r2SCAN+SOC gives a neutral Zn vacancy in SrAu2ZnSn [I-4m2] (25-atom cell) a mean density of states in a window of roughly ±0.4 eV centred on EF of 0.448 states/eV per atom.
PBEsol gives Zr3TiCd2Au2 [P21/m] a mean density of states in a window of roughly ±0.4 eV centred on EF of 0.693 states/eV per atom and a ΔH_mix relative to Ti2CdAu (P21/m) and Zr2CdAu (P21/m) of 5.680 meV atom⁻¹.
HSE06 predicts that Pd8In [I4/mmm] has a mean density of states in a window of roughly ±0.4 eV centred on EF of 0.759 states/eV per atom.
HSE06 gives gallium on the germanium site (Ga(Ge)) (8-fold site) in PdNiGe2 [P21/m] (6.25% Ga substitution) a mean density of states in a window of roughly ±0.4 eV centred on EF of 0.239 states/eV per atom.